First-principles data

a-SiO2 functionalized with OH at 4.1 groups/nm², F atom (bonded to Si) of intact adsorbed SiF2, coverage 0.69 per nm² by PBEsol ΔSCF on r2SCAN+rVV10 geometries (remark: its lab check passed, but had no case like this; one small patch, and a learned potential made the glass; the surface is metastable, as it has a lower form; at best metastable, as a reacted form is lower) => F 1s BE (vs. E_vac of the adsorbate-free surface, one-point calibration to experiment) 691.19 eV
one Mo atom on free-standing monolayer 1H-MoS2 with a vacancy of one Mo and all its six S neighbours, at the transition state for passing through by r2SCAN+rVV10 => vertical distance from the sheet midplane 0.41 Å, Q_B(Mo) 0.38 e, atomic moment of molybdenum by Hirshfeld analysis 2.38 μB, net spin moment 0 μB, closest Mo-Mo contact 2.89 Å, E_def(sheet) 0.83 eV